compound & case & functional & remark & result \\
\hline
gas-phase silylation Al(CH3CH(CH3)O)(CH3)2 + Si2H6 → Al(CH3CH(CH3)O)(SiH3)(CH3) + SiH3CH3 & - & ωB97X-D3(BJ) & - & activation entropy at 298 K and 1 bar relative to the separated reactants on the singlet surface -207.9 J/(mol K); zero-point energy correction to the activation enthalpy from separated reactants (singlet pathway) 12.2 kJ mol⁻¹ \\
gas-phase proton-transfer reaction AlF₃ + HCOOH → Al(HCOO)F₂ + HF & - & ωB97X-D3(BJ) & - & activation entropy at 298 K and 1 bar relative to the separated reactants on the singlet surface -158.1 J/(mol K); zero-point energy correction to the activation enthalpy from separated reactants (singlet pathway) 1.2 kJ mol⁻¹ \\
gas-phase reaction Al(CH3)3 + cyclo[OSiH2OSiH2OSiH2] → Al(OSiH2OSiH2OSiH2CH3)(CH3)2 & second reactant: a molecular model of a siloxane ring of three Si; surface modeled: silica & ωB97X-D3(BJ) & - & activation entropy at 298 K and 1 bar relative to the separated reactants on the singlet surface -180.6 J/(mol K); zero-point energy correction to the activation enthalpy from separated reactants (singlet pathway) 9.5 kJ mol⁻¹ \\
gas-phase proton-transfer reaction WOCl₄ + N₂H₄ → WO(NH₂NH)Cl₃ + HCl & - & ωB97X-D3(BJ) & - & activation entropy at 298 K and 1 bar relative to the separated reactants on the singlet surface -177.5 J/(mol K); zero-point energy correction to the activation enthalpy from separated reactants (singlet pathway) -5.7 kJ mol⁻¹ \\
the gas-phase reaction MoH2Cp2 + HOSiH2OSiH2OH → MoH(OSiH2OSiH2OH)Cp2 + H2 & second reactant: a molecular model of a pair of neighbouring silanols; surface modeled: silica & ωB97X-D3(BJ) & - & activation entropy at 298 K and 1 bar relative to the separated reactants on the singlet surface -186.0 J/(mol K); zero-point energy correction to the activation enthalpy from separated reactants (singlet pathway) -6.1 kJ mol⁻¹ \\
gas-phase abstraction Rh(acac)(cod) + H → Rh(CH3C(O)CHC(CH2)O)(cod) + H2 & acac: acetylacetonate, cod: 1,5-cyclooctadiene & ωB97X-D3(BJ) & - & doublet TS entropy relative to isolated reactants (T = 298 K, p = 1 bar) -94.5 J/(mol K); ZPE contribution to ΔH‡ relative to the separated reactants on the doublet surface -6.6 kJ mol⁻¹ \\
gas-phase oxidative addition WCp2 + NH3 → WH(NH2)Cp2 & - & ωB97X-D3(BJ) & - & triplet-path activation entropy from the free reactants (298 K, 1 bar) -144.8 J/(mol K); ZPE term in the triplet-channel enthalpy barrier referenced to infinitely separated reactants -3.6 kJ mol⁻¹ \\
the gas-phase reaction HfCp2Cl2 + Si(OH)(NH2)3 → Hf(OSi(NH2)3)CpCl2 + CpH & second reactant: a molecular model of a silanol on nitride; surface modeled: silicon nitride & ωB97X-D3(BJ) & another of the model's groups binds in the highest saddle, which may lie too low & activation entropy at 298 K and 1 bar relative to the separated reactants on the singlet surface -219.3 J/(mol K); zero-point energy correction to the activation enthalpy from separated reactants (singlet pathway) -5.6 kJ mol⁻¹ \\
gas-phase oxygen transfer Ru(C2H5)Cp(CO) + N2O → RuO(C2H5)Cp(CO) + N2 & - & ωB97X-D3(BJ) & - & activation entropy at 298 K and 1 bar relative to the separated reactants on the singlet surface -139.4 J/(mol K); zero-point energy correction to the activation enthalpy from separated reactants (singlet pathway) -3.6 kJ mol⁻¹ \\
gas-phase reaction SiCl3(CH2CH2CH3) + Si(OH)(OSiH3)3 → Si(OSiH3)3(OSiCl2(CH2CH2CH3)) + HCl & second reactant: a molecular model of a lone silanol; surface modeled: silica & ωB97X-D3(BJ) & - & activation entropy at 298 K and 1 bar relative to the separated reactants on the singlet surface -237.5 J/(mol K); zero-point energy correction to the activation enthalpy from separated reactants (singlet pathway) 2.7 kJ mol⁻¹ \\
gas-phase oxidative addition CoCp(CO) + HCl → CoHCpCl(CO) & - & ωB97X-D3(BJ) & - & triplet-path activation entropy from the free reactants (298 K, 1 bar) -130.6 J/(mol K); ZPE term in the triplet-channel enthalpy barrier referenced to infinitely separated reactants -1.1 kJ mol⁻¹ \\
gas-phase ligand exchange SiCl4 + Al(N(CH3)2)3 → SiCl3N(CH3)2 + Al(N(CH3)2)2Cl & - & ωB97X-D3(BJ) & - & activation entropy at 298 K and 1 bar relative to the separated reactants on the singlet surface -176.8 J/(mol K); zero-point energy correction to the activation enthalpy from separated reactants (singlet pathway) 3.7 kJ mol⁻¹ \\
the gas-phase reaction CH3C(O)OH + Si(CH3)(OSiH3)3 → CH4 + Si(OSiH3)3(OC(O)(CH3)) & second reactant: a molecular model of a methyl; surface modeled: a low-k organosilicate & ωB97X-D3(BJ) & - & activation entropy at 298 K and 1 bar relative to the separated reactants on the singlet surface -210.1 J/(mol K); zero-point energy correction to the activation enthalpy from separated reactants (singlet pathway) -2.9 kJ mol⁻¹ \\
gas-phase protolysis CoCp(CO)2 + HCl → CoCl(CO)2 + CpH & - & ωB97X-D3(BJ) & - & triplet-path activation entropy from the free reactants (298 K, 1 bar) -120.1 J/(mol K); ZPE term in the triplet-channel enthalpy barrier referenced to infinitely separated reactants -9.3 kJ mol⁻¹ \\
homogeneous gas reaction in which MoO₂I₂ and SiH₂Cl₂ swap ligands to yield MoH(O)₂I and SiHCl₂I & - & ωB97X-D3(BJ) & - & activation entropy at 298 K and 1 bar relative to the separated reactants on the singlet surface -177.5 J/(mol K); zero-point energy correction to the activation enthalpy from separated reactants (singlet pathway) 1.5 kJ mol⁻¹ \\
the gas-phase silylation NiCp2 + SiH4 → Ni(SiH3)Cp + CpH & - & ωB97X-D3(BJ) & - & triplet-path activation entropy from the free reactants (298 K, 1 bar) -123.1 J/(mol K); ZPE term in the triplet-channel enthalpy barrier referenced to infinitely separated reactants -2.0 kJ mol⁻¹ \\
the gas-phase oxidative addition Ir(hfac)(CO) + NH3 → IrH(hfac)(NH2)(CO) & hfac: hexafluoroacetylacetonate & ωB97X-D3(BJ) & - & activation entropy at 298 K and 1 bar relative to the separated reactants on the singlet surface -159.0 J/(mol K); zero-point energy correction to the activation enthalpy from separated reactants (singlet pathway) -2.1 kJ mol⁻¹ \\
gas-phase reaction HfCpCl3 + SiH(OSiH3)3 → Hf(Si(OSiH3)3)CpCl2 + HCl & second reactant: a molecular model of a hydride; surface modeled: silica & ωB97X-D3(BJ) & another of the model's groups binds in the highest saddle, which may lie too low & activation entropy at 298 K and 1 bar relative to the separated reactants on the singlet surface -220.4 J/(mol K); zero-point energy correction to the activation enthalpy from separated reactants (singlet pathway) -1.5 kJ mol⁻¹ \\
the gas-phase abstraction SiH2Cl2 + NH2 → SiHCl2 + NH3 & - & ωB97X-D3(BJ) & - & doublet TS entropy relative to isolated reactants (T = 298 K, p = 1 bar) -124.1 J/(mol K); ZPE contribution to ΔH‡ relative to the separated reactants on the doublet surface 1.6 kJ mol⁻¹ \\
the gas-phase ligand exchange BCl3 + SiH4 → BHCl2 + SiH3Cl & - & ωB97X-D3(BJ) & - & activation entropy at 298 K and 1 bar relative to the separated reactants on the singlet surface -134.4 J/(mol K); zero-point energy correction to the activation enthalpy from separated reactants (singlet pathway) 11.3 kJ mol⁻¹ \\
gas-phase reaction Si(OCH3)3(CH2CH2CH3) + SiH(OSiH3)3 → Si(OCH3)2(CH2CH2CH3)(Si(OSiH3)3) + CH3OH & second reactant: a molecular model of a hydride; surface modeled: silica & ωB97X-D3(BJ) & - & activation entropy at 298 K and 1 bar relative to the separated reactants on the singlet surface -220.7 J/(mol K); zero-point energy correction to the activation enthalpy from separated reactants (singlet pathway) 1.7 kJ mol⁻¹ \\
the gas-phase silylation RhH(CO)4 + SiH4 → Rh(SiH3)(CO)4 + H2 & - & ωB97X-D3(BJ) & - & activation entropy at 298 K and 1 bar relative to the separated reactants on the singlet surface -139.0 J/(mol K); zero-point energy correction to the activation enthalpy from separated reactants (singlet pathway) -4.3 kJ mol⁻¹ \\
homogeneous gas reaction Ga(C₂H₅)₃ + OH → Ga(C₂H₄)(C₂H₅)₂ + H₂O (abstraction route) & - & ωB97X-D3(BJ) & - & doublet TS entropy relative to isolated reactants (T = 298 K, p = 1 bar) -153.0 J/(mol K); ZPE contribution to ΔH‡ relative to the separated reactants on the doublet surface -0.7 kJ mol⁻¹ \\
gas-phase proton-transfer reaction MoOCl₄ + HI → MoOCl₃I + HCl & - & ωB97X-D3(BJ) & - & activation entropy at 298 K and 1 bar relative to the separated reactants on the singlet surface -143.3 J/(mol K); zero-point energy correction to the activation enthalpy from separated reactants (singlet pathway) 0.2 kJ mol⁻¹ \\